{"compound": "BaMoO₄", "space_group": "I4₁/amd", "system": "vanadium dopant on a molybdenum site, 1 out of 8", "method": "GGA-PBEsol", "total magnetic moment per cell [μB]": 1, "maximum site-projected spin moment [μB]": 0.222}
{"compound": "perovskite KNiF₃", "system": "thallium dopant on a potassium site, 1 out of 6", "method": "GGA-PBEsol", "total magnetic moment per cell [μB]": 0.001, "maximum site-projected spin moment [μB]": 1.508}
{"compound": "ordered K₀.₅Na₀.₅MgP", "space_group": "P4mm", "system": "tellurium dopant on a phosphorus site (site 2 of 2), 1 out of 8", "method": "LDA", "remark": "doubtful: the k-mesh, or the interpolation on it, may be too coarse", "total magnetic moment per cell [μB]": 0.000, "maximum site-projected spin moment [μB]": 0.000}
{"compound": "NaCa₂TlI₆", "space_group": "Amm2", "system": "selenium dopant on an iodine site (site 1 of 4), 1 out of 18", "method": "GGA-PBEsol", "remark": "doubtful: the moment doesn't fit the electron count, so bands are partly filled on this k-mesh", "total magnetic moment per cell [μB]": 0.751, "maximum site-projected spin moment [μB]": 0.206}
{"compound": "K3YCl6", "space_group": "R-3", "system": "S substituting for Cl, 1 in 24", "method": "r²SCAN", "total magnetic moment per cell [μB]": 1, "maximum site-projected spin moment [μB]": 0.734}
{"compound": "Cd5Zn3S6Te2", "space_group": "R3m", "system": "Sb substituting for Cd (site 5 of 5), 1 in 15", "method": "GGA-PBEsol", "remark": "doubtful", "total magnetic moment per cell [μB]": 0.249, "maximum site-projected spin moment [μB]": 0.058}
{"compound": "Nb₂Co₂GaBi", "space_group": "I-42d", "system": "neutral niobium vacancy, supercell of 24 atoms", "method": "optB88-vdW", "remark": "doubtful", "total magnetic moment per cell [μB]": 0.923}
{"compound": "In3Al5N8", "space_group": "Cm", "system": "Mg substituting for Al (site 4 of 5), 1 in 10", "method": "HLE17", "remark": "doubtful", "total magnetic moment per cell [μB]": 0.996}
{"compound": "FeGe₂", "space_group": "P4₂/mnm", "system": "neutral carbon interstitial, supercell of 24 atoms", "method": "LDA", "remark": "doubtful: the moment doesn't fit the electron count, so bands are partly filled on this k-mesh", "total magnetic moment per cell [μB]": 0.694, "maximum site-projected spin moment [μB]": 0.221}
{"compound": "γ-Ni₂SiO₄", "system": "tungsten dopant on a nickel site, W doping level: 12.5%", "method": "r²SCAN+rVV10", "total magnetic moment per cell [μB]": 16}
{"compound": "MgAl₂O₄", "space_group": "I4₁/amd", "system": "palladium dopant on a magnesium site, 1 out of 4", "method": "r²SCAN", "total magnetic moment per cell [μB]": 2, "maximum site-projected spin moment [μB]": 1.303}
{"compound": "Sr₂ZnO₂I₂", "system": "nitrogen dopant on an oxygen site in a sheet, 1 out of 8", "method": "r²SCAN+D4", "remark": "doubtful: the moment doesn't fit the electron count, so bands are partly filled on this k-mesh", "total magnetic moment per cell [μB]": 0.778, "maximum site-projected spin moment [μB]": 0.544}
{"compound": "ordered Mg₀.₃₇₅Cd₀.₆₂₅Te", "space_group": "Pm", "system": "neutral magnesium vacancy (site 1 of 3), supercell of 32 atoms", "method": "LDA", "remark": "doubtful", "total magnetic moment per cell [μB]": 0.202, "maximum site-projected spin moment [μB]": 0.048}
{"compound": "ordered In₀.₅Ga₀.₅S₀.₅Se₀.₅", "system": "magnesium dopant on a gallium site in a sheet, 1 out of 9", "method": "GGA-PBEsol", "total magnetic moment per cell [μB]": 1, "maximum site-projected spin moment [μB]": 0.146}
{"compound": "PtS₂", "system": "iron dopant on a platinum site in a sheet, Fe doping level: 8.33%", "method": "r²SCAN", "total magnetic moment per cell [μB]": 2, "maximum site-projected spin moment [μB]": 2.126}
{"compound": "LiRuBi₂O₆", "space_group": "R3", "system": "neutral bismuth vacancy (site 1 of 2), supercell of 30 atoms", "method": "SCAN+rVV10", "remark": "not the ground state", "total magnetic moment per cell [μB]": 6, "maximum site-projected spin moment [μB]": 1.607}
{"compound": "CoHfF6", "space_group": "R-3", "system": "neutral O interstitial, 32-atom cell", "method": "GGA-PBEsol", "total magnetic moment per cell [μB]": 14, "maximum site-projected spin moment [μB]": 2.845}
{"compound": "KBaSb", "space_group": "F-43m", "system": "tellurium dopant on an antimony site, 1 out of 8", "method": "r²SCAN", "remark": "doubtful: the k-mesh, or the interpolation on it, may be too coarse", "total magnetic moment per cell [μB]": 0.000}
{"compound": "CsAcSSe", "space_group": "R3m", "system": "neutral copper interstitial, supercell of 28 atoms", "method": "r²SCAN", "remark": "doubtful", "total magnetic moment per cell [μB]": 0.239, "maximum site-projected spin moment [μB]": 0.009}
{"compound": "SiSSe", "space_group": "Cmmm", "system": "antimony dopant on a silicon site, 1 out of 8", "method": "r²SCAN+D3(BJ)", "total magnetic moment per cell [μB]": 1, "maximum site-projected spin moment [μB]": 0.177}
{"compound": "Sr₃Cd₂P₄", "space_group": "C2/m", "system": "silicon dopant on a phosphorus site (8-fold site), 1 out of 16", "method": "r²SCAN", "remark": "doubtful: the moment doesn't fit the electron count, so bands are partly filled on this k-mesh", "total magnetic moment per cell [μB]": 0.556, "maximum site-projected spin moment [μB]": 0.107}
{"compound": "CaTiGeO₅", "space_group": "C2/c", "system": "bismuth dopant on a germanium site, 1 out of 4", "method": "r²SCAN", "total magnetic moment per cell [μB]": 1, "maximum site-projected spin moment [μB]": 0.282}
{"compound": "CrMnO4", "space_group": "Cmcm", "system": "In substituting for Cr, 1 in 6", "method": "LDA", "remark": "not the ground state", "total magnetic moment per cell [μB]": 27, "maximum site-projected spin moment [μB]": 4.059}
{"compound": "Na₂SO₃", "space_group": "P-3", "system": "neutral sulfur vacancy, supercell of 36 atoms", "method": "optB86b-vdW", "total magnetic moment per cell [μB]": 4, "maximum site-projected spin moment [μB]": 1.030}
{"compound": "cubic SrTiO₃", "space_group": "Pm-3m", "system": "arsenic dopant on a titanium site, 1 out of 8", "method": "r²SCAN", "remark": "doubtful", "total magnetic moment per cell [μB]": 0.333, "maximum site-projected spin moment [μB]": 0.062}
{"compound": "cubic perovskite SrFeO₃", "space_group": "Pm-3m", "system": "rhodium dopant on a strontium site, 1 out of 7", "method": "HSE06", "total magnetic moment per cell [μB]": 29, "maximum site-projected spin moment [μB]": 3.753}
{"compound": "zinc-blende InAs", "space_group": "F-43m", "system": "Na substituting for In, 1 in 16", "method": "GGA-PBEsol", "remark": "doubtful: the moment doesn't fit the electron count, so bands are partly filled on this k-mesh", "total magnetic moment per cell [μB]": 0.888, "maximum site-projected spin moment [μB]": 0.085}
{"compound": "BeCd₃Te₄", "space_group": "I-42m", "system": "gold dopant on a cadmium site (site 1 of 2), 1 out of 15", "method": "r²SCANh", "remark": "doubtful", "total magnetic moment per cell [μB]": 1}
{"compound": "Cu₂HgSiSe₄", "space_group": "Pmn2₁", "system": "tellurium dopant on a mercury site, 1 out of 4", "method": "r²SCAN", "total magnetic moment per cell [μB]": 2, "maximum site-projected spin moment [μB]": 0.446}
{"compound": "Mg₂MnCl₆", "system": "neutral chlorine vacancy (next to 1 Mg and 2 Mn) in a sheet, supercell of 27 atoms", "method": "PBEsol+SOC", "total magnetic moment per cell [μB]": 14, "maximum site-projected spin moment [μB]": 4.439, "maximum absolute local orbital moment [μB]": 0.006}
{"compound": "zinc-blende BeSe", "space_group": "F-43m", "system": "Bi substituting for Be, 1 in 27", "method": "DD-PBE0", "total magnetic moment per cell [μB]": 1, "maximum site-projected spin moment [μB]": 0.226}
{"compound": "LaY₃O₆", "space_group": "R3", "system": "hafnium dopant on a lanthanum site, 1 out of 4", "method": "r²SCAN+D3(BJ)", "total magnetic moment per cell [μB]": 1, "maximum site-projected spin moment [μB]": 0.158}